Calculated properties

RPBE//rev-vdW-DF2 predicts that Zr(CH3CH(CH2)CH3)F3* -> ZrF3* + CH3CH(CH2)CH3* on D023-ZrAl3(110), Al terminated (remark: this method puts whole depositions too far uphill) has a reaction energy with each species adsorbed separately of 0.19 eV. rev-vdW-DF2 gives the elementary step Al(CH3)3F* → Al(CH3)3* + F* at the Al/Ru-terminated (110) surface of RuAl (remark: this method puts whole depositions too far uphill; a bond is so stretched that an adsorbate may be little more than its pieces) a reaction energy with each species adsorbed separately of -0.14 eV. r2SCAN+rVV10//rev-vdW-DF2 gives the bond-breaking step NH3* → NH2* + hydrogen adatom on molybdenum (321) with a preadsorbed CH2CHCH2 density of 2.7 nm⁻² (slab cell with a surface area of 1.11 nm²) (remark: not checked against measurements) a reaction energy with each species adsorbed separately of -1.40 eV. r2SCAN+rVV10 predicts that the etch step (*Ge)(*GeH)2GeBr + Br2(g) → (*Ge)(*GeH)GeBr2 + *GeHBr (Br2 breaking the Ge-Ge chain bond) on Ge(110) whose top-layer Ge atoms each carry one H (1.36 nm² slab cell) (remark: not checked against measurements) has a reaction energy from the separated reactants to the product, at the best site found of -0.33 eV. r2SCAN+rVV10//rev-vdW-DF2 gives O2 dissociation (O2* → 2 O*) on Ir(211) with 1.6 preadsorbed Cp ligands per nm² (slab cell with a surface area of 1.82 nm²) (remark: not checked against measurements) a reaction energy with each species adsorbed separately of -2.79 eV. optB88-vdW//rev-vdW-DF2 gives the surface reaction CH4(a) → CH3(a) + H(a) on Rh(211) at a pre-existing CH3 coverage of 7.5 nm⁻² (slab cell with a surface area of 1.07 nm²) (remark: not checked against measurements) a reaction energy with each species adsorbed separately of 1.07 eV. rev-vdW-DF2//r2SCAN+rVV10 gives the reaction N2H4(g) + H* → N2H3* + H2(g) (exchange with a surface group; the molecule's H atom bonds to the surface group's H atom, and the rest of the molecule stays on the surface) at a surface Ga atom on otherwise adsorbate-free GaN(10-10) surface (in-plane supercell area 1.32 nm²) (remark: not checked against measurements) a reaction energy with both reactants and products at infinite separation of -0.50 eV, a reaction energy from separated reactants to separated products, best site found of -1.13 eV, a reaction energy from separated reactants to adsorbed products, before desorption of -0.64 eV and a desorption energy of the gaseous product of 0.14 eV. optB88-vdW//rev-vdW-DF2 gives the reaction Si3H8* → SiH3SiHSiH3* + H* on Si-terminated TaSi2(10-12) precovered with 7.9 Br per nm² (1.53 nm² cell) (remark: not checked against measurements; the surface itself rearranges; an adsorbed state may be short-lived; it may split as it lands; the layer has a lower arrangement that the search missed; may include a further rebuilding of the surface) a reaction energy with each species adsorbed separately of 0.69 eV. HSE06-D3(BJ)//r2SCAN+rVV10 predicts that the etch step (*Si)2(*SiCl)SiCl + F(g) → (*Si)2SiClF + *SiCl• (F• breaking the Si-Si dimer bond) on dimer-reconstructed Si(100)-(2×1) surface with each dimer atom capped by one Cl (1.18 nm² slab cell) (remark: not checked against measurements) has a reaction energy from the separated reactants to the product of -3.56 eV. RPBE//rev-vdW-DF2 gives the reaction Al(C2H5)2* + Ti(CH3)Cl3* → Al(C2H5)2Cl* + Ti(CH3)Cl2* on Al-terminated Al3Ti(110) (remark: this method puts whole depositions too far uphill) a reaction energy with each species adsorbed separately of 0.31 eV. optB88-vdW//rev-vdW-DF2 predicts that the reaction Ni(dmap)* → Ni* + dmap* on Al-terminated NiAl(100) (dmap: 1-dimethylamino-2-propoxide) (remark: this method puts whole depositions too far uphill) has a reaction energy with each species adsorbed separately of 0.14 eV. r2SCAN+rVV10//rev-vdW-DF2 gives the bond-breaking step CH3CH2OH* → CH3CHOH* + hydrogen adatom on ruthenium (0001) with a preadsorbed PF3 density of 2.9 nm⁻² (slab cell with a surface area of 1.02 nm²) (remark: not checked against measurements) a reaction energy with each species adsorbed separately of -0.11 eV. RPBE//rev-vdW-DF2 gives the reaction HMe-amd* → Me-amd* + H* on Ni/Si-terminated NiSi(010) (axes b < a < c) (HMe-amd: N,N'-dimethylacetamidine, Me-amd: N,N'-dimethylacetamidinate) (remark: not checked against measurements) a reaction energy with each species adsorbed separately of -0.66 eV. rev-vdW-DF2 gives the reaction Ti(N(CH3)2)Cl* → TiCl* + N(CH3)2* on N/Ti-terminated TiN(100) (remark: this method puts whole depositions too far uphill) a reaction energy with each species adsorbed separately of 1.74 eV. rev-vdW-DF2//r2SCAN+rVV10 gives the etch step (*O)SiF3 + HF(g) + NH3(g) → *OH + NH3(g) + SiF4(g) (HF breaking the last Si-O back bond, with NH3 as the proton's relay; once the site has reacted with 2 HF) on SiO2(101) (α-cristobalite, 4.9 F/nm²) (A_cell = 1.63 nm²) (remark: not checked against measurements) an E_rxn (non-interacting products minus non-interacting reactants) of -0.19 eV, a reaction energy from separated reactants to adsorbed products of -1.30 eV and an energy required to desorb both gaseous products of 1.11 eV. optB88-vdW//rev-vdW-DF2 predicts that dissociation of adsorbed AlF3 into AlF2* and F* on Al-terminated Ni2Al3(10-11) (remark: this method puts whole depositions too far uphill) has a reaction energy with each species adsorbed separately of 0.41 eV.